Calculated properties

| formula | symmetry | case | method | remark | result |
|---|---|---|---|---|---|
| hexagonal Y3Au5(10-10) | P-62m | 18.9 Å thick | PBEsol | - | surface energy γ 1.37 J/m² |
| RbBrCl2 | R-3m | neutral Rb vacancy, 48-atom cell, from the pure elements | PBEsol | - | defect formation enthalpy ΔHf 4.73 eV |
| orthorhombic ordered AlP0.4Sb0.6 | Imm2 | V_Sb (q = 0) (site 1 of 2), cell size N_atoms = 30 | PBEsol | doubtful: the moment doesn't fit the electron count, so bands are partly filled on this k-mesh | calculated HOMO-LUMO energy gap ΔEHL 0.000 eV |
| Au3In3BiSb2 | P3m1 | - | r2SCAN | doubtful: it includes the strain energy of another functional's geometry | heat of formation -0.09 eV atom⁻¹ |
| NiSnSb2 | P3m1 | (11-20) surface, 4.1 Å film | mBEEF | doubtful: it includes the strain energy of another functional's geometry | surface energy γ 0.36 J/m² |
| monoclinic ordered W0.5Mo0.5S0.5Se1.5 | P2/m | 2D sheet, 1 layer thick | HISS | - | calculated bandgap 2.11 eV |
| rhombohedral Ga4BAs3Sb2(11-20) | R3m | 6.0 Å thick | HISS | - | ionization energy 5.44 eV |
| cubic Fr2AgSbCl6 | Fm-3m | O_i (q = 0), cell size N_atoms = 30 | r2SCAN | doubtful | largest local magnetic moment (spin contribution) 1.661 Bohr magnetons |